crystal & functional & bulk modulus B0 [GPa] \\
\hline
Heusler ScNi2Ga & r²SCAN & 147 \\